Calculated properties

According to PBE, Ruddlesden-Popper Sr3Mo2O7 [I4/mmm] has a formation energy of -2.4 eV/atom.
According to r2SCAN+rVV10, CsCr3As3 (cesium chromium arsenide) [P21/m] (nonmagnetic calculation) has a formation energy of -0.2 eV/atom.
At the PBE level, UTaB4 (uranium tantalum boride) [Cmmm] shows a formation energy of -0.6 eV/atom.
At the PBEsol+DMFT at 600 K with U = 7.2 eV, paramagnetic level, Co3OF4 [Cmcm] (u: 7.2, double counting: following, kelvin: 600) shows a paramagnet's gap by DMFT of 4.4 eV, a paramagnet's largest lasting local moment along one axis by DMFT of 2.9 μB and a largest instantaneous local moment along one axis by DMFT of 2.93 μB.